Calculated properties

We ran SevenNet-0 (machine-learned potential) on the (11-20) surface plane of intermetallic FeCo₃Ni₂ in P3m1 (7.4 Å film) and found that its specific surface energy is 2.1 J m⁻². When the (010) surface plane of AgIn₂Te₃I in Cm (8.9 Å film) is calculated with AM05 (remark: doubtful: it includes the strain energy of another functional's geometry), the specific surface energy is 0.3 J m⁻². When the (001) surface plane of intermetallic Au₅Cu₂ in C2/c (10.9 Å film) is calculated with DFT (PBEsol) (remark: doubtful: the cells may differ in a second way, such as a distortion that only some of them made, so their differences needn't come from the stated change), the specific surface energy is 1.2 J m⁻². We ran DFT (PBEsol) on the (110) surface of MgIr4 in I4/m (8.6 Å film) and found that its specific surface energy is 3.4 J m⁻². When the (001) surface plane of Sr₂NF in Fd-3m (5.3 Å film) is calculated with vdW-DF2 (remark: doubtful: it includes the strain energy of another functional's geometry), the specific surface energy is 0.5 J m⁻². We ran HSE06 hybrid DFT on the (10-10) surface plane of rubidium nickel bromide (RbNiBr₃) in P6₃/mmc (12.5 Å film) (remark: not the ground state) and found that its specific surface energy is 0.1 J m⁻². We ran r2SCAN meta-GGA on the (100) surface plane of yttrium zirconium arsenide (Y₂ZrAs₃) in I4/mmm (8.0 Å film) and found that its specific surface energy is 1.4 J m⁻². We ran r2SCAN+D4 on the (010) surface plane of Cs₂TeO₂F₄ in C2/m (12.5 Å film) (remark: doubtful: it includes the strain energy of another functional's geometry) and found that its specific surface energy is 0.3 J m⁻². When the (11-20) surface of SnGe3Se3Te in R3m (4.0 Å film) is calculated with HSE06 hybrid DFT, the specific surface energy is 0.1 J m⁻². When the (0001) surface of Y2Pt6Si in R-3m (11.5 Å film) is calculated with DFT (PBEsol), the specific surface energy is 1.1 J m⁻². We ran SevenNet-l3i5 (machine-learned potential) on the (110) surface plane of Zr₂Ni₂GeSb in I-42d (4.2 Å film) and found that its specific surface energy is 1.4 J m⁻². When the (100) surface plane of o-LuFeO₃ (5.5 Å film) is calculated with r2SCAN meta-GGA, the specific surface energy is 1.3 J m⁻². When the (100) surface of orthorhombic ZnSnN2 in Pna21 (8.8 Å film) is calculated with HSE06 hybrid DFT (remark: doubtful: it includes the strain energy of another functional's geometry), the specific surface energy is 1.6 J m⁻². We ran HSEsol+SOC on the (10-10) surface of TaMo5 in P-3m1 (3.9 Å film) (remark: doubtful: it includes the strain energy of another functional's geometry) and found that its specific surface energy is 3.5 J m⁻². We ran PET-OMat-S (machine-learned potential) on the (001) surface plane of intermetallic AgAl in Fd-3m (4.0 Å film) and found that its specific surface energy is 0.9 J m⁻². When the (100) surface plane of sodium thallium bromide (Na₃Tl₂Br₅) in C2/m (6.3 Å film) is calculated with r2SCAN+SOC (remark: doubtful: it includes the strain energy of another functional's geometry), the specific surface energy is 0.2 J m⁻². We ran DFT (PBEsol) on the (010) surface plane of cadmium tin mercury selenide (CdSnHg₂Se₄) in Pmn2₁ (15.0 Å film) and found that its specific surface energy is 0.2 J m⁻². When the (010) surface plane of Pt₅NiGeSi₂ in Amm2 (11.5 Å film) is calculated with HISS (remark: doubtful: it includes the strain energy of another functional's geometry), the specific surface energy is 1.8 J m⁻². We ran HISS on the (110) surface of FrTlCl3 in Fm-3m (15.6 Å film) (remark: doubtful: it includes the strain energy of another functional's geometry) and found that its specific surface energy is 0.1 J m⁻². We ran DFT (PBEsol) on the (001) surface plane of intermetallic Zr₂Zn₃ in Cmcm (6.3 Å film) and found that its specific surface energy is 1.7 J m⁻². We ran SOGGA on the (010) surface plane of intermetallic Nb₄Ni in Fmmm (4.3 Å film) (remark: doubtful: it includes the strain energy of another functional's geometry) and found that its specific surface energy is 2.5 J m⁻². When the (111) surface of RhIn2 in Fm-3m (14.5 Å film) is calculated with HISS (remark: doubtful: it includes the strain energy of another functional's geometry), the specific surface energy is 1.0 J m⁻². We ran HSE06 hybrid DFT on the (11-20) surface plane of tantalum cobalt nickel silicide (TaCo₂NiSi₅) in P3m1 (5.7 Å film) (remark: doubtful: it includes the strain energy of another functional's geometry) and found that its specific surface energy is 2.1 J m⁻². When the (101) surface plane of ruthenium zinc silicide (Ru₃ZnSi₂) in P4/mmm (11.1 Å film) is calculated with PET-MAD-S 1.6 (machine-learned potential), the specific surface energy is 2.6 J m⁻².